Calculated properties

[DFT (r2SCAN)] In-Ga-Zn oxide (amorphous, 1:4:1 metal atomic ratio), Ga atom (bonded to 4 O; 2.54 Å from the defect) at interstitial H (charge -1; as a hydroxyl; nearest metals Ga at 2.5 Å, Ga at 2.6 Å, In at 2.8 Å, Ga at 2.8 Å and Ga at 3.6 Å) (remark: not checked against measurements; a learned potential made the glass; metals trap two of the electrons, and in HSE06 such forms are almost never as stable as charge +1; without the cell's charged background, about 0.2 eV higher per unit of positive charge; with the core hole its sign may differ): initial-state Ga 1s binding-energy shift (relative to its element's mean in the defect-free film) = -0.03 eV, initial-state Ga 1s binding-energy shift (relative to the same atom without the defect) = 0.11 eV
[DFT (r2SCAN)] In-Ga-Zn oxide (amorphous, 2:3:1 metal atomic ratio), Ga atom (bonded to 4 O; 3.77 Å from the defect) at interstitial H (charge -1; as H on metal; nearest metals Ga at 1.7 Å, In at 2.2 Å, Ga at 2.8 Å, Zn at 2.9 Å and In at 3.0 Å) (remark: not checked against measurements; a learned potential made the glass; usually not the lowest form at this charge; includes a lasting rearrangement of the glass; without the cell's charged background, about 0.2 eV higher per unit of positive charge; with the core hole its sign may differ): initial-state Ga 1s binding-energy shift (relative to its element's mean in the defect-free film) = -0.45 eV, initial-state Ga 1s binding-energy shift (relative to the same atom without the defect) = 0.09 eV